First-principles data

| Crystal | Symmetry | System | Theory | Remark | Enthalpy of formation [eV atom⁻¹] |
|---|---|---|---|---|---|
| ZrNb3C4 (zirconium niobium carbide) | No. 166 | - | PET-MAD-S 1.6 (machine-learned potential) | - | -0.8 |
| BaSrRuTiO6 | P4/nmm | - | MACE-MPA-0 (machine-learned potential) | - | -2.6 |
| AgCuPdAl intermetallic | No. 216 | - | WC | - | -0.3 |
| VTi3Si3Ge | No. 6 | - | PET-OMat-S (machine-learned potential) | - | -0.6 |
| Ag2In3 intermetallic | No. 12 | - | PBEsol+D3(BJ) | doubtful: it includes the strain energy of another functional's geometry | 0.0 |
| HgBe2SeTe2 | No. 44 | - | DFT (PBEsol) | - | -0.3 |
| Ga2AlN3 (gallium aluminum nitride) | No. 156 | P3m1 ordering, 33% unlike pairs | DFT (PBE) | doubtful: it includes the strain energy of another functional's geometry | -0.8 |
| MnCoPt3Ni3 intermetallic | No. 99 | - | SevenNet-l3i5 (machine-learned potential) | - | -0.1 |
| CoNi3Cu2Sn2 intermetallic | No. 6 | - | DFT (PBEsol) | - | -0.1 |
| In5AlP4As2 | No. 156 | - | DFT-LDA | doubtful: it includes the strain energy of another functional's geometry | -0.2 |
| RuCoSi4 | R-3m | - | r2SCAN meta-GGA | doubtful: it includes the strain energy of another functional's geometry | -0.3 |
| Fe2CoNi intermetallic | No. 25 | - | PET-OMat-S (machine-learned potential) | - | 0.0 |
| BaPbTi2O6 (barium lead titanium oxide) | No. 160 | - | DFT (PBEsol) | - | -2.8 |
| TiV2NbO8 (titanium vanadium niobium oxide) | No. 71 | - | RPBE | doubtful: it includes the strain energy of another functional's geometry | -2.5 |
| NaNiTe2 (sodium nickel telluride) | No. 15 | - | LAK | doubtful: it includes the strain energy of another functional's geometry | -0.3 |
| Mg3Cu5S7Se | No. 156 | - | optB88-vdW | doubtful: it includes the strain energy of another functional's geometry | -0.7 |
| CdSnO2 (cadmium tin oxide) | No. 129 | - | RPBE | doubtful: it includes the strain energy of another functional's geometry | -0.9 |
| FeGaO2I2 | - | freestanding sheet | DFT (PBEsol) | - | -1.0 |
| FeCo4Ni | P3m1 | - | optB88-vdW | - | 0.0 |
| Sn3PtS7Se | No. 160 | - | DFT (PBE) | doubtful: it includes the strain energy of another functional's geometry | -0.4 |
| Ba3HfPb2O9 (barium hafnium lead oxide) | No. 123 | - | LAK | doubtful: it includes the strain energy of another functional's geometry | -2.6 |
| RuCu2 | Fm-3m | - | DFT (PBEsol) | - | 1.0 |
| HfWO4 (hafnium tungsten oxide) | No. 7 | - | DFT (PBEsol) | - | -2.6 |
| EuFe6Co6B6 (europium iron cobalt boride) | No. 166 | - | PBE+U | - | -0.2 |